Calculations on the Mn_Ir defect (site 3 of 3) in NiIr4Ca2P3 (P-4m2) (1 in 12) with r2SCAN yield a density of states within about 0.4 eV of the Fermi level of 0.480 states/eV per atom, a spin polarisation near the Fermi level of 1.66 %, a net spin moment of the cell of 3.537 μB and a largest spin moment on one atom of 3.129 μB.